Calculated properties

When monoclinic BaBi2O4S2 [C2] is calculated with SevenNet-0 (machine-learned potential), the bulk modulus B0 is 49 GPa.
When monoclinic AsIn4P3 [Cm] is calculated with GFN1-xTB (tight binding), the bulk modulus B0 is 64 GPa.